* Zr₆MnInBi (P6̄): MACE-MPA-0 (machine-learned potential) ΔEf -0.26 eV atom⁻¹